Compound  Space group  Theory  Remark  Debye temperature from elastic wave velocities [K]
CsTlTe  P3m1  PBEsol  -  90.66
tetragonal Bi₂CdSrK₂  #115  LDA  -  144.7
orthorhombic ordered Mg₀.₆Zn₀.₄  #71  LDA  -  362.7
Al2SbP  P-4m2  SOGGA11  -  344.6
orthorhombic AlCu₅Pt₆  #65  PBEsol  -  306.9
orthorhombic AuLaSi  #63  PBEsol  -  263.2
orthorhombic Co₃MoW₂  #25  PBEsol  -  369.3
orthorhombic Al₂GaPSb₂  #44  PET-OMAD-S+D3(BJ) (machine-learned potential)  -  301.6
orthorhombic Ga₃V₂Si  #43  MACE-MPA-0 (machine-learned potential)  -  385.9
orthorhombic ZnCo₂Si  #65  HSE06  -  536.0
orthorhombic Al₃Zn₂Y₃  #63  PBEsol  -  388.4
tetragonal Ni₄AgCa  #119  PBEsol  -  402.9
TaNbNi2Al4  Cm  PBEsol  -  377.1
KTlI2  C2/m  PBEsol  doubtful: it relaxed to a cell whose proportions differ from the given one's by over 8%  109.0
orthorhombic AlGaPtSc  #36  PBEsol  -  348.5
monoclinic Sc₅MgN₆  #12  PBEsol  -  839.7